DFT results

formula; space group; case; functional; result
fluorite-type cobalt disilicide; -; +4.5% [001]/[110] shear strain; PBE; "average nearest-neighbor distance 2.301 Å; minimum first-shell coordination distance d_min of Co 2.301 Å; longest center-to-vertex distance in the Co coordination polyhedron 2.339 Å"
cubic disilver oxide; Pn3̄m; +3.6% [001]/[110] shear strain; MACE-MPA-0+D3(BJ) (machine-learned potential); lowest zone-centre optic mode frequency (negative when imaginary) 26.56 cm^-1
WSSe; P3m1; -; PBE+D3(BJ); mean atomic volume 19 Å^3/atom
Co1 Fe1 Pd2; Pmmm; -; PBEsol; "electronic density of states near the Fermi level (within about 0.2 eV) 0.997 states/eV per atom; mean Fermi velocity ⟨vF⟩ 2.753 10⁵ m/s; near-EF spin polarization -71.17 %; highest spin magnetic moment among all atomic sites 2.949 Bohr magnetons; direction-averaged Drude plasma frequency 5.961 eV; bulk resistivity × MFP, directional mean 8.078 10⁻¹⁶ Ω m²"